According to r²SCAN, MgBeZnTe₃ (space group P3m1, no. 156) has a formation energy of -0.64 eV atom⁻¹.

At the r2SCAN+D3(BJ)-ATM level, RbKC₂ (space group Pnma, no. 62) shows a formation energy of 0.09 eV atom⁻¹.

According to SOGGA, La2Ta2O5Se2 (space group I4/mmm) (remark: doubtful: it includes the strain energy of another functional's geometry) has a formation energy of -2.60 eV atom⁻¹.

According to BEEF-vdW, Na₃Ba₃SbBi₂ (space group P-62m, no. 189) has a formation energy of -0.81 eV atom⁻¹.

At the r²SCAN level, MgGaVS₃Se (space group Cm, no. 8) shows a formation energy of -1.03 eV atom⁻¹.

According to r²SCAN, LaYSc₂O₆ (space group Pmn2₁, no. 31) has a formation energy of -3.85 eV atom⁻¹.

According to TM, Cu₃NiSe₄ (space group P-43m, no. 215) has a formation energy of -0.07 eV atom⁻¹.

At the r2SCAN-L level, AsP₅ (space group Cm, no. 8) (remark: doubtful: it includes the strain energy of another functional's geometry) shows a formation energy of 0.03 eV atom⁻¹.